Computed values

DFT-PBEsol run on Ge₂N₂O (Imm2), biaxially strained by +1% in the (100) plane finished: hole effective mass (harmonic mean over directions) = 1.333 m0, strain energy = 1.233 meV per atom, mean in-plane stress (negative in compression) = 1.732 GPa
DFT-r2SCAN run on cesium thallium aluminum chloride Cs₂TlAlCl₆ (Fm3̄m), biaxially strained by -0.75% in the (111) plane finished: hole effective mass (harmonic mean over directions) = 1.311 m0, strain energy = 0.370 meV per atom, mean in-plane stress (negative in compression) = -0.190 GPa